First-principles data

## reaction cyclo[C(CHC)CHCHCHCH]* → CHCHCHC(CH)CHC* on Ru(0001) precovered with 2.0 CN per nm², 1.02 nm² cell
r2SCAN+rVV10//rev-vdW-DF2 results
remark: the same calculation in rev-vdW-DF2 missed its lab check on clean surfaces' barriers
Ea from the adsorbed reactant: 1.04 eV
reverse activation barrier from the adsorbed product: 0.63 eV
ΔEa,app (covered − clean), with gas-phase reference states: 0.03 eV